Simulation summary

The (110) surface of LaYCu2 (Fm-3m) (5.0 Å film) was studied in r²SCAN, where its workfunction equals 2.8 eV.